Simulation summary

When Mg at the Hf position in hafnium sulfide (HfS₃) [P2₁/m, #11] (with 12.5% magnesium) is calculated with r2SCAN+D3(BJ) (remark: doubtful: the cells may be in different spin or electronic states, so their differences needn't come from the stated change), the calculated widest gap near the Fermi level is 1.047 eV and the calculated gap between filled and empty levels is 0.339 eV. Measurements on undoped HfS3 (ZrSe3 type, P21/m) find an optical gap of 2.8 eV (optical absorption).
We ran HSE06 on the (010) surface of Cd2HgSeTe2 [Cm] (4.5 Å film) and found that its electron affinity is 3.40 eV.